Computed values

When MgSiO3 in R3c, No. 161 (under biaxial strain of +2.4% in the (0001) plane, other dimensions fixed) is calculated with MACE-MPA-0 (machine-learned potential), the energy relative to the unstrained cell is 17.55 meV/atom and the mean in-plane stress, positive in tension is 12.82 GPa.
We ran PBE on Ti12Cd2TlSn in P-6m2, No. 187 (cell parameters taken from Ti12In2TlSn) and found that its density of states within about 0.4 eV of the Fermi level is 1.246 states/eV per atom.
We ran revPBE on BaTaS3 in P63/mmc and found that its density of states within about 0.2 eV of the Fermi level is 0.315 states/eV per atom, its shear modulus (Hill average) is 11.73 GPa, its Young's modulus (Hill average) is 32.42 GPa, its elastic constant C11 is 74.35 GPa, its elastic constant C12 is 29.30 GPa and its elastic constant C13 is 19.08 GPa.
When CoCuGe2 in Pmn21, No. 31 (+0.5% isotropic strain within the (100) plane) is calculated with r²SCAN, the density of states within about 0.2 eV of the Fermi level is 0.369 states/eV per atom.